Q: What does PET-MAD-S 1.6 (machine-learned potential) give for Cu2CdSnS4 [Pmm2]?
A: The volume is 21 Å3/atom.